DFT results

Crystal; Space group; System; Theory; Remark; Result; expt.
2H-AlN; -; Sc_Al-Y_Al pair, in its lowest form at each charge; DD-r2SCAN; "the pair may not be bound; not checked against measurements"; "relaxation volume of the defect with charge +1, electron chemical potential at the VBM 19.2 Å^3; Ω_rel for q = +1 with EF at the conduction-band minimum 26.2 Å^3; strain derivative of the defect formation energy, dE_f/dε, for biaxial tension in the (001) plane, q = +1, EF at the VBM -413 meV/%; strain derivative of the defect formation energy for uniaxial stress along [100] (tensile strain positive), charge state +1, EF at the VBM, minimum over defect orientations -157 meV/%; maximum strain derivative of the defect formation energy over orientations, uniaxial tension along [100], charge state +1, Fermi level at the VBM -135 meV/%"; -
ZrSiO4; I41/amd, tetragonal; Al_Si-N_O pair, charge +3, C1 symmetry, local vibrational mode: the only one, mainly a stretch of O-N; RPBE at r2SCAN's lattice; its lab check passed, but had no case like this; harmonic wavenumber 1755 cm⁻¹; -
Al-substituted CdTe (F-43m, 3.12% Al occupancy on the Cd site, 4.5×10²⁰ cm⁻³); -; periodic array of neutral dopants, at the undoped r2SCAN+rVV10 lattice, no spin-orbit coupling; TASK on r2SCAN geometries; not checked against measurements; computed Eg (undoped host) 1.981 eV; -
missing Si atom close to the Al2O3/Si(001) heterointerface; -; 4.6 Å into the Si from interface 2, the lower (001) face of Si against Al2O3, at a site bonded to 4 Si, Fermi level at the VBM of Si, against Si; HSE06; "one site in one model; a nearby site is lower; a lower state of another sort isn't counted; not checked against measurements"; defect formation energy E_f for q = -1 4.47 eV; -
hexagonal La2O3; P-3m1, trigonal; C_O, net spin 2 μB at charge +2 and 1 μB at charge +1; r²SCAN; "one charge is never the lowest (negative U); the host also self-traps holes; such energies were too low in their lab check"; "vertical emission energy for radiative hole capture at charge state +1 1.32 eV; vertical photoionization energy for hole emission from charge state +2 3.24 eV"; -
oxygen vacancy (V_O) in the vicinity of the SiO2/Ge(001) interface; -; 0.5 Å into the amorphous SiO2 from interface 1, total charge 0, reaction: Si-Ge + H2 → Si-H + H-Ge; HISS; "one path at one site in one model; an end point may not be fully relaxed; may include a change elsewhere in the stack; more than one step, with one saddle converged; not checked against measurements"; apparent reaction barrier measured from the isolated neutral site and gaseous H2 1.91 eV; -
the reaction Mo((CH3)3CN)2Cl2* → Mo(CH3C(CH2)(CH3)N)((CH3)3CN)Cl2* + H* on Mo(110) precovered with 14.3 Al per nm²; -; 1.75 nm² cell; optB88-vdW//rev-vdW-DF2; "the same calculation in rev-vdW-DF2 missed its lab check on clean surfaces' barriers; the clean surface was searched harder than the layer"; ΔETS relative to the clean surface (gas-phase reference for both) 3.07 eV; -
bare Cu(111); -; C atom (bonded to 3 C and As) of intact adsorbed AsH2(tBu), coverage 1.14 per nm²; r2SCAN on r2SCAN+rVV10 geometries; -; ground-state q_Bader(C) -0.18 e; -
the gas-phase ligand exchange RuCl2(CO)3 + Al(CH3)3 → Ru(CH3)Cl(CO)3 + Al(CH3)2Cl; -; -; PBE0-D3(BJ)//ωB97X-D3(BJ) (ωB97X-V for some structures); not checked against measurements; H(TS) − ΣH(isolated starting reactants) at 298 K for step 2 of 2 on the singlet path -87.2 kJ/mol; -
reaction Rh(hfac)(CO)2* → Rh(CO)2* + hfac* on Rh(111) precovered with 11.4 Al per nm²; -; 1.57 nm² cell, hfac: hexafluoroacetylacetonate; harmonic transition-state theory on r2SCAN+rVV10//rev-vdW-DF2; "the same calculation in rev-vdW-DF2 missed its lab check on clean surfaces' barriers; the layer has a lower arrangement that the search missed; the surface itself rearranges; the search may have missed a lower arrangement of the layer; the slab's lower magnetic state isn't used; may be too fast, as any rise to the separated fragments isn't counted"; reactive sticking coefficient at 300 °C (log10) 0.0; -
gas-phase dissociative ionization e⁻ + CuF(hfac) → Cu(hfac) + F⁺ + 2 e⁻; -; hfac: hexafluoroacetylacetonato; B2GP-PLYP-D3(BJ)//ωB97X-D3(BJ); "not checked against measurements; the double hybrid and the other functionals disagree"; thermochemical threshold at 0 K 20.46 eV; -
amorphous In-Zn-O with In:Zn = 1:5; -; "nearest metal to an H on metal at an O vacancy holding one H (charge -1; with two electrons trapped on metals)"; r2SCAN ΔSCF; "not checked against measurements; a learned potential made the glass; most sites may ionize in a larger cell; some sites include a lasting rearrangement of the glass; most sites are probably less stable than at charge +1"; 1σ spread of the Zn 2p core-level binding-energy shift over 16 sites where that atom is Zn 0.27 eV; -
SiHI2 adsorbate on Si-terminated TaSi2(10-12) bearing 6.5 I atoms nm⁻²; -; 1.53 nm² cell; rev-vdW-DF2; "the surface itself rearranges; the layer rearranges into a higher form than its reference, and a lower one may exist; the search may have missed a lower arrangement of the layer"; "shortest Si(adsorbate)–Si(surface) bond length 2.48 Å; longest iodine-silicon bond length in the adsorbate 2.52 Å; Si–H bond distance in the adsorbate 1.50 Å"; -
zinc-blende CdTe; F-43m, cubic; Sb_Te; HSE06; "spin-orbit coupling matters here, and is left out; not checked against measurements"; "acceptor ionization energy (-/0) 0.42 eV; (-/0) acceptor level below the conduction band 1.16 eV"; CdTe (F-43m): defect level above the valence band 103 meV (single crystal, for Sb, acceptor, Sb on Te site, temperature-dependent Hall), defect level above the valence band 103 meV (single crystal, for Sb, acceptor, Te site, (0/-), temperature-dependent Hall)
polar o-Hf0.5Zr0.5O2 with 6.25% of the cations replaced by Sr and 3.12% of the O sites left vacant as compensation; -; clamped to the polar phase's (001) plane at +2% biaxial strain, in its own lowest orientation, one quasi-random Hf15Zr15Sr2O62 cell; r2SCAN+rVV10; -; "average volume per cation 34.58 Å^3; mean biaxial stress (tension positive) 4.5 GPa"; -
H-terminated Si(111) (one H per surface Si atom); -; etch step (*Si)SiH2F + H(g) → *Si• + SiH3F(g) (H• breaking the last Si-Si back bond), 1.15 nm² cell; r2SCAN+rVV10; its k-points omit Γ, so the gap may be too wide; "position of the slab's highest filled level prior to reaction, with the vacuum level set to zero -5.18 eV; E_LUMO (slab, before reaction, vs. vacuum) -3.75 eV; slab HOMO energy vs. vacuum after reaction, with any gas-phase product removed -5.06 eV; bottom of the slab's unoccupied states relative to vacuum at the end of the step, with any evolved gas removed -3.96 eV"; -